Calculated properties

MgTiNb2S6 (Cm) | DFT (r2SCAN) | highest magnetic moment on any atom: 0.27 Bohr magnetons | μ_0M_s: 0.00 T | absolute spin polarisation at the Fermi level: 0.0 % | FM stabilisation energy against the most favourable competing order: -7 meV per magnetic atom
monoclinic MgV$_{8}$O$_{9}$ (C2/m, monoclinic) | DFT (r2SCAN) | highest magnetic moment on any atom: 2.10 Bohr magnetons | μ_0M_s: 0.00 T | FM stabilisation energy against the most favourable competing order: -406 meV per magnetic atom
tetragonal Zn$_{3}$Fe$_{9}$O$_{16}$ (P$\bar{4}$m2, tetragonal) | r2SCAN+U | highest magnetic moment on any atom: 4.01 Bohr magnetons | μ_0M_s: 0.00 T | FM stabilisation energy against the most favourable competing order: -39 meV per magnetic atom
monoclinic Li$_{3}$Cr$_{5}$O$_{8}$ (Pm, monoclinic) | r2SCAN+U | highest magnetic moment on any atom: 2.97 Bohr magnetons | μ_0M_s: 0.23 T | FM stabilisation energy against the most favourable competing order: -59 meV per magnetic atom
monoclinic Li$_{2}$CrMoS$_{4}$ (P2/m, monoclinic) | DFT (r2SCAN) | highest magnetic moment on any atom: 2.89 Bohr magnetons | μ_0M_s: 0.52 T
cubic U$_{3}$SnN (Pm$\bar{3}$m, cubic) | DFT (r2SCAN) | highest magnetic moment on any atom: 2.22 Bohr magnetons | μ_0M_s: 1.02 T | absolute spin polarisation at the Fermi level: 54 % | FM stabilisation energy against the most favourable competing order: 20.3 meV per magnetic atom
Co6NiPt (P-6m2) | DFT (r2SCAN) | highest magnetic moment on any atom: 2.00 Bohr magnetons | μ_0M_s: 1.54 T | absolute spin polarisation at the Fermi level: 40 % | FM stabilisation energy against the most favourable competing order: 111 meV per magnetic atom
hexagonal ThMn$_{6}$Sn$_{6}$ (P6/mmm, hexagonal) | r2SCAN+rVV10 | highest magnetic moment on any atom: 3.74 Bohr magnetons | μ_0M_s: 0.00 T | absolute spin polarisation at the Fermi level: 0.0 % | FM stabilisation energy against the most favourable competing order: -17 meV per magnetic atom
tetragonal CaGdAlO$_{4}$ (I4mm, tetragonal) | DFT (r2SCAN) | highest magnetic moment on any atom: 6.85 Bohr magnetons | μ_0M_s: 0.00 T | FM stabilisation energy against the most favourable competing order: -1 meV per magnetic atom
FeSbO3 (Pcca) | r2SCAN+rVV10 | highest magnetic moment on any atom: 3.54 Bohr magnetons | μ_0M_s: 0.00 T | FM stabilisation energy against the most favourable competing order: -323 meV per magnetic atom
RuAs (Pnma) | DFT (PBE) | highest magnetic moment on any atom: 0.09 Bohr magnetons | μ_0M_s: 0.04 T | absolute spin polarisation at the Fermi level: 5 % | FM stabilisation energy against the most favourable competing order: 0.0 meV per magnetic atom
monoclinic CaLaVTcO$_{6}$ (Pc, monoclinic) | r2SCAN+U | highest magnetic moment on any atom: 1.56 Bohr magnetons | μ_0M_s: 0.10 T | FM stabilisation energy against the most favourable competing order: -109.3 meV per magnetic atom
tetragonal Sr$_{2}$GeTcO$_{6}$ (P4/mcc, tetragonal) | r2SCAN+rVV10 | highest magnetic moment on any atom: 1.49 Bohr magnetons | μ_0M_s: 0.00 T | FM stabilisation energy against the most favourable competing order: -206 meV per magnetic atom
rhombohedral ZrVF$_{6}$ (R$\bar{3}$, rhombohedral) | r2SCAN+rVV10 | highest magnetic moment on any atom: 2.23 Bohr magnetons | μ_0M_s: 0.00 T | FM stabilisation energy against the most favourable competing order: -1 meV per magnetic atom
monoclinic Li$_{7}$Fe$_{7}$Mo$_{2}$O$_{16}$ (C2/m, monoclinic) | r2SCAN+U | highest magnetic moment on any atom: 3.97 Bohr magnetons | μ_0M_s: 0.42 T | FM stabilisation energy against the most favourable competing order: -49.7 meV per magnetic atom
Fe3TaO6 (P1) | r2SCAN+U | highest magnetic moment on any atom: 3.88 Bohr magnetons | μ_0M_s: 0.32 T | FM stabilisation energy against the most favourable competing order: -72 meV per magnetic atom